Calculated properties

- Al3B5N8 (P3m1): r²SCAN+D4 average DOS within approximately ±0.4 eV of the Fermi level 0.163 states/eV per atom
- TiRuO4 (P-421m), -1% uniaxial strain along [001]: AM05 average DOS within approximately ±0.4 eV of the Fermi level 0.518 states/eV per atom
- Os2CsS6 (Fd-3m, cubic): DFT (PBE) average DOS within approximately ±0.4 eV of the Fermi level 0.994 states/eV per atom
- Pb2Si4CGe5 (P3m1): r2SCAN meta-GGA average DOS within approximately ±0.4 eV of the Fermi level 0.301 states/eV per atom